FeSeS (Pmn21) was studied in DFT-PBEsol, where its computed band gap equals 0.52 eV.
Within r2SCANh, ordered Ta$_{0.5}$Nb$_{0.5}$As (Cm) is found to have a computed band gap of 0.00 eV.
As measured, bulk MgO (rocksalt, Fm-3m) has a band gap of 7.5 eV (direct). The (11-20) facet of B4 MgO (9.9 Å thick layer) was studied in DFT (LDA), where its computed band gap equals 2.87 eV.
cubic CsPbCl$_{3}$ was studied in DFT (LDA), where its computed band gap equals 1.72 eV.